Compound  Symmetry  System  Functional  Remark  Result
InCuPd$_2$(100) surface  I4/mmm, No. 139  8.1-Å-thick slab  optB88-vdW  doubtful: it includes the strain energy of another functional's geometry  E$_{surf}$ 1.40 J/m²
Al$_4$CoIr$_5$(110) surface  P4/mmm, No. 123  8.4-Å-thick slab  HSE  -  calculated bandgap 0.00 eV
Cu$_6$Pt(11$\bar{2}$0) surface  R$\bar{3}$, No. 148  10.2-Å-thick slab  HSE  -  calculated bandgap 0.00 eV
Zn$_2$Si$_2$PAs$_3$  C2, No. 5  -  PET-MAD-S 1.6+D3(BJ) (machine-learned potential)  -  mean atomic volume 20.5 Å³/atom
MgSn4Se5  C2/m  -  optB88-vdW  -  N(E) within ~0.4 eV of E$_F$ 0.055 states/eV per atom
Cu$_2$MgCaP$_2$  P$\bar{3}$m1, No. 164  neutral Ca interstitial (Ca$_{\mathrm{i}}$), 24-atom simulation cell, with respect to the elemental phases  r2SCAN+rVV10  -  formation energy 2.43 eV
Zn$_4$Ca$_4$As$_3$PH$_4$  Cm, No. 8  -  r²SCAN  -  hole effective mass m$_h$* harmonically averaged over directions 0.399 mₑ; formation energy referenced to the P63mc phases of CaZnPH and CaZnAsH 1.797 meV/atom
InPt$_2$Sc  -  (110)-oriented slab, thickness t ≈ 7 Å  GGA-PBEsol  -  N(E) within ~0.2 eV of E$_F$ 0.355 states/eV per atom
Ga$_2$Zn$_2$MgBa  P$\bar{3}$m1, No. 164  -  HSE  doubtful: it includes the strain energy of another functional's geometry  E$_{form}$ -0.31 eV/atom
MoAl$_2$O$_6$(001) surface  P4$_2$/mnm, No. 136  12.9-Å-thick slab  WC  doubtful: it includes the strain energy of another functional's geometry  E$_{surf}$ 1.65 J/m²
USbTe  P4/nmm, No. 129  neutral U vacancy defect (Vac$_{\mathrm{U}}$), 24-atom simulation cell, with respect to the elemental phases  HSE  doubtful: it includes the strain energy of another functional's geometry  formation energy 3.80 eV
rock-salt ZnO  Fm-3m  Na substituting for Zn, 1 in 27  r²SCAN  -  largest single-site spin moment (m$_{max}$) 0.042 Bohr magnetons